DFT results

Task: estimate the optB88-vdW result for AlGe₁₀Si (P1) (dopants on nearby sites) (remark: doubtful: it includes the strain energy of another functional's geometry).
Answer: pair interaction energy (negative = attractive) 0.535 eV

Task: estimate the DFT-LDA result for a neutral phosphorus vacancy (next to 3 W) in ordered W₀.₅Mo₀.₅PCl (P3m1) (vs. pure elements, 24 atoms/cell) (remark: doubtful: it includes the strain energy of another functional's geometry).
Answer: formation energy 2.81 eV

Q: What does DFT (PBEsol) give for sodium triselenide(110) (Cmc2₁) (t_film = 11.6 Å)?
A: The ionisation energy is 4.75 eV.

Q: What does r2SCAN meta-GGA give for BaPtP (P213)?
A: The density of states within about 0.4 eV of the Fermi energy is 0.376 states/eV per atom.

Task: estimate the HSE06 hybrid DFT result for a nanosheet of tetragonal barium tetrafluorostannate (2-layer slab).
Answer: calculated minimum direct energy gap 4.385 eV

Q: What does DFT (PBEsol) give for the neutral hydrogen interstitial in ordered Ta₀.₅Nb₀.₅N (P6̄m2) (vs. pure elements, 36 atoms/cell)?
A: The formation energy is 1.02 eV.

Q: What does DFT-LDA give for the (11-20) surface of GaAlNAs (R3m) (5.3 Å film) (remark: doubtful: it includes the strain energy of another functional's geometry)?
A: The γ_surf is 0.66 J m⁻².

Task: estimate the MACE-MPA-0 (machine-learned potential) result for silicon incorporated on the aluminum sublattice (next to 1 N) in Al₃GaN₃P (P3m1) (1 out of 12).
Answer: substitution energy E_sub 0.74 eV

Task: estimate the DFT (PBE) result for Mo₂N₃W(112̄0) (P6̄m2) (t_film = 4.3 Å).
Answer: calculated band-gap energy 0.00 eV

Task: estimate the DFT (PBE) result for ordered Si₀.₅Sn₀.₅ (Pmm2).
Answer: unit-cell edge length a 4.260 angstrom, b 4.298 angstrom, lattice constant c 12.16 angstrom, volumetric mass density 4.379 g/cm^3, ⟨dNN⟩ 2.582 angstrom and shortest distance between non-H atoms 2.466 angstrom

Task: estimate the HSE06@PBE result for B₃InN₄ (Pm).
Answer: calculated band-gap energy 1.30 eV

Task: estimate the PET-OMat-S (machine-learned potential) result for MoNiSi(110) (F4̄3m) (t_film = 7.8 Å).
Answer: γ_surf 1.60 J m⁻²